α-In2Se3-type Al2Te3 bilayer with the fourfold sides facing outward, sliding AbBcA BaCcB → AbBcA CbAaC, stacking sequence read from the bottom up, capital letters denote anions
functional: r2SCAN+rVV10
remark: not checked against measurements
shear domain-wall energy per unit length in the FK model: 0.738 eV/nm
tensile-type domain boundary energy (Frenkel-Kontorova): 1.282 eV/nm
Frenkel–Kontorova soliton width for a tensile wall: 7.58 nm

germanium on the gallium site near the interface of Al2O3 on cation-terminated In0.5Ga0.5As(001), 3.6 Å below interface 1 on the In0.5Ga0.5As side, top Al2O3/cation-terminated In0.5Ga0.5As(001) interface
functional: TASK
remark: one site in one model; shallow levels aren't counted
stable charge state for EF from EV to EC in In0.5Ga0.5As: 1 e

bromine transfer to the surface (TaBr5* → TaBr4* + Br*) on Al-terminated Al3Ta(110) with an initial Al adatom density of 17.2 nm⁻², A = 1.4 nm²
functional: RPBE//rev-vdW-DF2
remark: the saddle has no imaginary mode on a rigid slab; the reactant is unbound in this method, so this means little
energy barrier for the surface reaction from the adsorbed initial state: 0.29 eV

near-interface Ge dangling bond with two Si and one Ge back-bonds at SiO2 on strain-relaxed Si0.25Ge0.75(001), 0.9 Å into the Si0.25Ge0.75 from interface 1, total charge 0, reaction: Ge-H + H′2 → Ge-H′ + HH′
functional: r2SCAN + transition-state theory with a kT/h prefactor
remark: one path at one site in one model; the products have a lower arrangement; the same calculation in HSE06 missed its lab check
base-10 logarithm of the reverse rate constant (s⁻¹) including zero-point energy at 125 °C: -14.4
base-10 logarithm of the reverse rate constant (s⁻¹) including zero-point energy at 400 °C: -3.0

amorphous InGaZnO_x (In/Ga/Zn molar ratio 1/1/2), In atom (with a share of the trapped electrons; neighbours O at 2.14, 2.20 and 2.21 Å; nearest metal Zn at 2.57 Å; 1.72 Å from the defect) at an O vacancy holding one H (charge -1; as H on metal; the missing O was bonded to 1 In, 1 Ga and 2 Zn; nearest metals In at 1.7 Å, Zn at 2.1 Å, Zn at 2.2 Å, Ga at 2.6 Å and Ga at 3.5 Å)
functional: LAK ΔSCF on r2SCAN geometries
remark: not checked against measurements; a learned potential made the glass; metals trap two of the electrons, and in HSE06 such forms are almost never as stable as charge +1; without the cell's charged background, about 0.2 eV higher per unit of positive charge
In 3d BE shift vs. mean In BE of the defect-free film: -0.16 eV

monoclinic hafnium(IV) oxide, Vac_Hf–Vac_O, O site with 3 Hf ligands, mean bond length 2.08 Å, net spin moment 0 μB when the charge is -2 and 1 μB when it is -3, metastable geometry at charge -3
functional: DFT-r2SCAN
mass-weighted displacement ΔQ between charge states -2 and -3: 3.83 amu^½ Å
maximum atomic displacement between charge states -2 and -3: 0.35 angstrom

reactant complex of the gas-phase reaction CoCp(CO)2 + Si(OCH3)(OSiH3)3 → Co(CH3O)(CO)2 + Si(OSiH3)3(cyclo[CHCHCHCHCH]), singlet; second reactant: a molecular model of a methoxy group; surface modeled: silica
functional: PBE0-D3(BJ)//ωB97X-D3(BJ)
remark: not checked against measurements
relative enthalpy ΔH at 298 K (isolated reactants taken as zero): -25.2 kJ mol⁻¹

the reaction Si3H8* → SiH3SiHSiH3* + H* on Ni/Si-terminated NiSi(111) precovered with 0.6 iPr-dad per nm², 1.54 nm² cell, iPr-dad: 1,4-diisopropyl-1,4-diazabutadiene
functional: rev-vdW-DF2
remark: this method missed its lab check on clean surfaces' barriers; getting through the layer probably has a higher barrier; no saddle, as the path falls straight to the products; the top lies below the separated reactants or products
maximum of the proposed path's energy profile (separately adsorbed products set to zero): 1.28 eV
highest energy on the proposed pathway, relative to the vapour-phase reactant: -0.70 eV

adsorbate-free Si(001)-(2×1) strained biaxially by +1.5% in the surface plane, neutral Pb atom on Si's site, surface supercell of 2.44 nm²
functional: r2SCAN+rVV10
mean bond distance from Pb in the top atomic layer to neighbouring host atoms: 2.79 angstrom
⟨d(Pb–host)⟩ for Pb in atomic layer 2: 2.68 angstrom
mean host–Pb bond length for substitutional Pb in the third atomic layer between the dimer rows: 2.63 angstrom
mean Pb–host bond length at a layer-4 site between the dimer rows: 2.62 angstrom
d̄(Pb–host), fourth layer, under-row site: 2.60 angstrom
mean Pb-host bond distance (Pb in the 6th atomic layer): 2.59 angstrom

cubic wolfram in Im-3m, cubic, atomic F adsorbate on the (110)-oriented surface, (5 4 -1) vicinal without reconstruction, 11.6 Å wide terraces separated by steps running along [1-11], step-bound F with 2-fold coordination to edge W, F–F spacing 8.2 Å along the step
functional: DFT-PBEsol
remark: converged only to about 0.04 eV
work function change relative to the clean surface: 0.11 eV

amorphous InGaZnO_x (In/Ga/Zn molar ratio 1/3/2), O atom (bonded to 1 In and 2 Ga; to 1 In, 2 Ga and 1 Zn without the defect; 2.46 Å from the defect) at interstitial H (charge -1; as H on metal; nearest metals In at 1.9 Å, Ga at 1.9 Å, Zn at 2.0 Å, Ga at 3.1 Å and Ga at 3.3 Å)
functional: HSE06 on r2SCAN geometries
remark: such values missed their lab check; a learned potential made the glass; usually not the lowest form at this charge
¹⁷O C_Q: 5.19 MHz

reactant complex of the gas-phase ligand exchange Mo(CH2CHCH2)Cp(CO)2 + Al(CH3)2Cl → MoCpCl(CO)2 + Al(CH2CHCH2)(CH3)2, in the singlet electronic state
functional: r2SCAN-D4//ωB97X-D3(BJ)
remark: not checked against measurements
relative enthalpy ΔH at 298 K (isolated reactants taken as zero): -74.3 kJ mol⁻¹

beta-trisilicon tetranitride, B_Si–Vac_N, N site with Si coordination number 3 and average bond distance 1.73 Å, supercell moment 0 μB for charge 0, 1 μB for charge -1
functional: DFT-r2SCAN
remark: one charge is never the lowest (negative U); such barriers missed their lab check, and real ones can be far lower
Marcus barrier height for electron trapping at the defect with charge 0: 0.00 eV

amorphous oxide of Ga and Zn in the atomic ratio 1:1, Ga atom (bonded to 4 O at 1.80 to 1.91 Å), quenched structure 8, no defects
functional: r2SCAN with semicore states
remark: such values missed their lab check; a learned potential made the glass
quadrupole interaction constant C_Q of the ⁷¹Ga nucleus: 19.6 MHz

α-aluminum(III) oxide, C_O–La_Al, in the q = 0 charge state
functional: DFT-r2SCAN
Bader charge on a single Al atom at 2.2 Å from the defect centre: 2.46 e
2-atom average of the Al net atomic charge (Bader) at 2.3 Å from the defect center: 2.46 e
Bader charge on a single O atom at 2.5 Å from the defect centre: -1.63 e
Bader charge on a single O atom at 2.6 Å from the defect centre: -1.65 e
O QTAIM charge (single atom, 2.7 Å from the defect centre, lower-valued of 2 site types there): -1.68 e
Bader charge of one O atom 2.7 Å from the defect center (higher value of the 2 types at that distance): -1.62 e

amorphous In-Zn oxide (In:Zn = 2:1), In atom (bonded to 6 O; 2.81 Å from the defect) at an O vacancy with one H 3.8 Å away (charge -1; as H on metal; the missing O was bonded to 3 In and 1 Zn; the metals nearest to the vacant site are Zn at 1.8 Å, In at 1.8 Å, In at 2.2 Å, Zn at 2.9 Å and In at 3.2 Å)
functional: DFT-r2SCAN
remark: not checked against measurements; a learned potential made the glass; it may ionize in a larger cell; metals trap two of the electrons, and in HSE06 such forms are almost never as stable as charge +1; without the cell's charged background, about 0.2 eV higher per unit of positive charge; with the core hole its sign may differ
initial-state In 1s core-level shift (CLS) from the mean In binding energy in the defect-free film: -0.01 eV
In 1s binding energy shift in the initial-state approximation, relative to the same atom without the defect: 0.02 eV